First-principles data

We ran DFT-LDA on CaMg5ZnCu [C2/m] (remark: doubtful: it includes the strain energy of another functional's geometry) and found that its ΔH$_f$ is -0.07 eV atom⁻¹.
We ran MS-B86bl on Hf4Pt2In5 [P2/m] and found that its average DOS within approximately ±0.4 eV of the Fermi level is 0.475 states/eV per atom.
We ran HSE06 hybrid DFT on Cd$_2$ZnC$_{10}$N$_4$O$_8$H$_{14}$Cl$_4$ [P-1, #2] and found that its K$_0$ is 17 GPa.
When C$_{20}$H$_8$S$_2$ [P2$_1$/c, #14] (P = 3 GPa) is calculated with HSE06+D3(BJ), the computed band gap E$_g$ is 2.52 eV.
We ran GGA-PBEsol on WCu$_3$ [I4/mmm, #139] and found that its average volume per atom is 12.5 Å³ per atom.
We ran r2SCAN meta-GGA on NbAu$_2$ [Fd-3m, #227] and found that its K$_0$ is 178 GPa.
We ran DFT-LDA on BaGa2HfO6 [R-3] and found that its average volume per atom is 14.7 Å³ per atom.
We ran GFN1-xTB (tight binding) on 1T-NbS$_2$ [P-3m1, #164] and found that its average DOS within approximately ±0.2 eV of the Fermi level is 1.103 states/eV per atom, its mean Fermi speed is 2.097 10⁵ m/s and its ΔE (vs. R3m phase) is 12.75 meV/atom.
We ran r2SCAN+D3(BJ) on PtTa$_2$Te$_6$ [C2/m, #12] (P = 2 GPa) and found that its average volume per atom is 25.9 Å³ per atom.
We ran vdW-DF-C09 on TiNi2Sb [Fm-3m] and found that its average DOS within approximately ±0.2 eV of the Fermi level is 0.532 states/eV per atom and its mean Fermi speed is 4.019 10⁵ m/s.
When Ga8NAs4Sb3 [R3m] (on the lattice of In8NAs4Sb3) is calculated with GGA-PBEsol, the average DOS within approximately ±0.4 eV of the Fermi level is 0.180 states/eV per atom.
We ran r2SCAN meta-GGA on Ti$_2$CoPd$_2$Si$_4$ [P-3m1, #164] and found that its average DOS within approximately ±0.2 eV of the Fermi level is 0.578 states/eV per atom, its G$_{Hill}$ is 24.13 GPa, its Young's modulus E in the Hill approximation is 68.88 GPa, its C$_{11}$ is 234.2 GPa, its C$_{12}$ is 128.8 GPa and its C$_{13}$ is 115.6 GPa.
We ran r2SCAN meta-GGA on Zr3Ge4 [Cmcm] and found that its calculated density is 7.121 g/cc, its average nearest-neighbor distance ⟨d$_{NN}$⟩ is 2.704 angstrom, its unit cell dimension a is 3.774 angstrom, its unit cell dimension b is 10.06 angstrom, its c-axis lattice parameter is 13.87 angstrom and its mean first-shell distance ⟨R⟩ for the Zr site is 2.843 angstrom.
When Lu$_2$Sc$_6$SbAs$_7$ [Imm2, #44] (uniaxial strain ∥ [010]: -1%) is calculated with PET-MAD-S 1.6 (machine-learned potential), the E(ε) − E(0) is 1.341 meV/atom and the axial stress under uniaxial loading (tensile positive) is -1.965 GPa.
We ran GGA-PBEsol on U$_2$RhCd$_8$ [P4/mmm, #123] and found that its computed band gap E$_g$ is 0.00 eV.
We ran revTPSS on NbCoNiAl [F-43m] (-1.5% biaxial strain in the (001) plane, other dimensions held) and found that its average DOS within approximately ±0.2 eV of the Fermi level is 0.810 states/eV per atom, its mean Fermi speed is 2.496 10⁵ m/s, its near-E$_F$ spin polarization is -43.86 %, its largest local magnetic moment (spin contribution) is 0.790 μ_B, its E(ε) − E(0) is 8.065 meV/atom and its direction-averaged in-plane stress σ$_{ip}$ (positive for tension) is -6.563 GPa.
We ran rev-vdW-DF2 on Ta$_2$WVTe$_8$ [P3m1, #156] (+1.6% (0001) biaxial strain) and found that its average volume per atom is 26.7 Å³ per atom.
We ran GGA-PBEsol on CrB$_2$ [Cmmm, #65] (90-degree spiral spin configuration) and found that its unit cell dimension a is 2.933 angstrom, its unit cell dimension b is 5.102 angstrom, its c-axis lattice parameter is 2.999 angstrom, its calculated density is 5.447 g/cc and its average nearest-neighbor distance ⟨d$_{NN}$⟩ is 1.885 angstrom. Measurements on CrB2 (P6/mmm) find a density of 5.22 g/cm³ (pycnometry).
We ran GGA-PBEsol on GeSc$_2$Te$_4$ [I-4m2, #119] and found that its ΔH$_f$ is -0.82 eV atom⁻¹.
When PbCd$_3$SeTe$_3$ [R3m, #160] is calculated with BLYP, the computed smallest direct gap is 1.029 eV.
When Ba2Hg4Si3GeO14 [Pm] is calculated with DFT-LDA (remark: doubtful: it includes the strain energy of another functional's geometry), the ΔH$_f$ is -2.16 eV atom⁻¹.
We ran r2SCAN0 on MgCd2SSe2 [P3m1] and found that its average volume per atom is 21.0 Å³ per atom.
When PdPt$_3$Se$_8$ [R-3, #148] (+0.8% (0001) biaxial strain) is calculated with GFN1-xTB (tight binding), the average volume per atom is 19.9 Å³ per atom.
We ran GGA-PBEsol on Nb$_5$Se$_4$ [I4/m, #87] (sheared by +1.5% between the [001] and [100] axes) and found that its average DOS within approximately ±0.2 eV of the Fermi level is 0.544 states/eV per atom, its E(ε) − E(0) is 1.017 meV/atom and its τ is 1.172 GPa.
We ran PET-OMat-S+D3(BJ) (machine-learned potential) on He [P6$_3$/mmc, #194] (P = 1.5 GPa) and found that its average volume per atom is 9.5 Å³ per atom.
We ran SCAN on KMnVF$_6$ [P312, #149] and found that its magnetization M is 0.78 μ_B/atom.
We ran WC on InYAl$_2$N$_4$ [P3m1, #156] (-3% (0001) biaxial strain) and found that its computed band gap E$_g$ is 1.25 eV.
When GeTi2C2Sn [I-4m2] is calculated with DFT-LDA, the average DOS within approximately ±0.2 eV of the Fermi level is 0.805 states/eV per atom.
When Li3MgRh4Zn4 [Cm] is calculated with r2SCAN meta-GGA, the ΔH$_f$ is -0.31 eV atom⁻¹.
We ran HSE06 hybrid DFT on YScZr$_6$Cu$_4$ [I4mm, #107] and found that its computed band gap E$_g$ is 0.00 eV.
When MnS2 [P63mc] (spins up-down-up-down) is calculated with rev-vdW-DF2, the magnetization M is 0.00 μ_B/atom.
When Cu3P [Pm-3m] is calculated with revTPSS, the hole eff. mass (directional harmonic avg.) is 0.697 m₀.